Computed values

PBEsol (partly with r2SCAN force constants) + T-matrix and Boltzmann transport predicts that the oxygen monovacancy (V_O) in monoclinic HfO2 (space group P2_1/c, #14) (O site with CN = 4, defect charge +2, N_def = 1e20 cm⁻³, excl. free-carrier scattering, axis order a < b < c) (remark: the same calculation in r2SCAN missed its lab check on dopants that give free carriers; the defect's scattering is probably a little low; the host's anharmonic force constants fit less well than usual; a lower structure may have been missed; this charge state may not be the stable one) has a lattice thermal conductivity at 300 K (along a) of 10.5 W/(m K), a lattice thermal conductivity at 300 K (along b) of 11.5 W/(m K) and a lattice thermal conductivity at 300 K (perpendicular to a and b) of 9.05 W/(m K).

r2SCAN + T-matrix and Boltzmann transport predicts that a H interstitial defect in zinc-blende AlAs (space group F-43m, #216) (N_defect = 1e20 cm^-3, charge state +1, free-carrier scattering omitted) (remark: this method missed its lab check on dopants that give free carriers; the defect's scattering is probably a little low; rough, as an atom is too loosely held to be harmonic) has a lattice thermal conductivity at 300 K (with only the defect's force-constant change, as if it had no mass) of 36.2 W/(m K).

HSE06 (partly with r2SCAN force constants) + T-matrix and Boltzmann transport predicts that C replacing B in c-BN (q = -1, C relaxed off-site, no electron–phonon scattering) (remark: the same calculation in r2SCAN missed its lab check on dopants that give free carriers; the defect's scattering is probably a little low) has a lattice thermal conductivity at 300 K (1e17 defects/cm³) of 904 W/(m K), a lattice thermal conductivity at 300 K (1e18 defects/cm³) of 893 W/(m K), a lattice thermal conductivity at 300 K (1e19 defects/cm³) of 808 W/(m K), a lattice thermal conductivity at 300 K (1e20 defects/cm³) of 500 W/(m K) and a lattice thermal conductivity at 300 K (1e21 defects/cm³) of 224 W/(m K).

HSE06 (partly with r2SCAN force constants) + T-matrix and Boltzmann transport gives Au on Si's site in 4H-SiC (space group P63mc) (4H polytype, hexagonal (h) Si site, charge -1, 2 unpaired electrons, no free-carrier scattering, averaged over directions) (remark: the same calculation in r2SCAN missed its lab check on dopants that give free carriers; the defect's scattering is probably a little low; leaves out scattering by the defect's spin or reorientation; from a small supercell, whose images affect the defect strongly; the force constants are rough) a lattice thermal conductivity at 300 K (1e17 defects/cm³) of 462 W/(m K), a lattice thermal conductivity at 300 K (1e18 defects/cm³) of 419 W/(m K), a lattice thermal conductivity at 300 K (1e19 defects/cm³) of 280 W/(m K) and a lattice thermal conductivity at 300 K (1e20 defects/cm³) of 103 W/(m K).

HSE06 (partly with r2SCAN force constants) + T-matrix and Boltzmann transport predicts that Zr replacing Zn in zinc indium gallium oxide ZnInGaO4 (space group R3m, #160) (orientationally averaged, ordered configuration, 1×10²⁰ cm⁻³ defects in the +2 charge state, without scattering by free carriers) (remark: the same calculation in r2SCAN missed its lab check on dopants that give free carriers; the real, disordered material conducts heat much less well) has a lattice thermal conductivity at 300 K (with only the defect's mass change) of 24.6 W/(m K).

r2SCAN + T-matrix and Boltzmann transport gives Ca replacing Si in zinc-blende Ge0.5Si0.5 (space group F-43m, #216) (ordered approximant, 1e20 defects/cc, charge state 0, Ca in its relaxed off-site position) (remark: this method missed its lab check; rough, as its electronic state depends on the k-points; the real, disordered material conducts heat much less well; rough, as an atom is too loosely held to be harmonic; sensitive to a small gap between the defect's levels) a lattice thermal conductivity at 300 K (with only the defect's mass change) of 123 W/(m K) and a lattice thermal conductivity at 300 K (with only the defect's force-constant change) of 29.1 W/(m K).

r2SCAN + T-matrix and Boltzmann transport gives substitutional Zn in cubic diamond (C) (defect charge +1, spin moment 3 μB, phonon-electron scattering not included) (remark: this method missed its lab check on dopants that give free carriers; leaves out scattering by the defect's spin or reorientation) a lattice thermal conductivity at 300 K (1e17 defects/cm³) of 2320 W/(m K), a lattice thermal conductivity at 300 K (1e18 defects/cm³) of 2180 W/(m K), a lattice thermal conductivity at 300 K (1e19 defects/cm³) of 1570 W/(m K) and a lattice thermal conductivity at 300 K (1e20 defects/cm³) of 587 W/(m K).

HSE06 (partly with r2SCAN force constants) + T-matrix and Boltzmann transport gives Cd replacing Zn in wurtzite ZnO (charge state 0, defect concentration 1×10²⁰ cm⁻³, orientational average) (remark: the same calculation in r2SCAN missed its lab check) a lattice thermal conductivity at 300 K (with only the defect's mass change) of 46.7 W/(m K) and a lattice thermal conductivity at 300 K (with only the defect's force-constant change) of 47.2 W/(m K).

PBEsol (partly with r2SCAN force constants) + T-matrix and Boltzmann transport predicts that Ga replacing Al in alpha-Al2O3 (q = -2, Ga relaxed off-site, no electron–phonon scattering, defect density 1e20 cm⁻³) (remark: the same calculation in r2SCAN missed its lab check on dopants that give free carriers; the defect's scattering is probably a little low; may not be converged in the phonon mesh) has a lattice thermal conductivity at 300 K (perpendicular to c) of 25.1 W/(m K) and a lattice thermal conductivity at 300 K (along c) of 24.9 W/(m K).

PBEsol (partly with r2SCAN force constants) + T-matrix and Boltzmann transport predicts that Ba replacing Ga in zinc-blende GaAs (q = -1, Ba relaxed off-site, no electron–phonon scattering, defect density 1e20 cm⁻³) (remark: the same calculation in r2SCAN missed its lab check on dopants that give free carriers; the defect's scattering is probably a little low; from a small supercell, whose images affect the defect strongly; rough, as an atom is too loosely held to be harmonic) has a lattice thermal conductivity at 300 K (free paths limited by boundaries to 20 nm) of 4.13 W/(m K), a lattice thermal conductivity at 300 K (free paths limited by boundaries to 100 nm) of 6.78 W/(m K) and a lattice thermal conductivity at 300 K (free paths limited by boundaries to 1000 nm) of 9.07 W/(m K).

PBEsol (partly with r2SCAN force constants) + T-matrix and Boltzmann transport gives Be replacing Ga in monoclinic Ga2O3 (Ga(tet) site, charge state -1, excluding phonon-carrier scattering, isotropic average) (remark: the same calculation in r2SCAN missed its lab check on dopants that give free carriers; the defect's scattering is probably a little low; the change in the bonds probably reaches beyond the atoms calculated) a lattice thermal conductivity at 300 K (1e17 defects/cm³) of 17.0 W/(m K), a lattice thermal conductivity at 300 K (1e18 defects/cm³) of 17.0 W/(m K), a lattice thermal conductivity at 300 K (1e19 defects/cm³) of 16.8 W/(m K), a lattice thermal conductivity at 300 K (1e20 defects/cm³) of 15.7 W/(m K) and a lattice thermal conductivity at 300 K (1e21 defects/cm³) of 11.3 W/(m K).

PBEsol (partly with r2SCAN force constants) + T-matrix and Boltzmann transport predicts that C replacing Sn in rutile SnO2 (space group P4_2/mnm, #136) (neutral, off-site C, vacancy–interstitial-like, defect concentration 1×10²⁰ cm⁻³) (remark: the same calculation in r2SCAN missed its lab check) has a lattice thermal conductivity at 300 K (perpendicular to c) of 18.1 W/(m K) and a lattice thermal conductivity at 300 K (along c) of 24.2 W/(m K).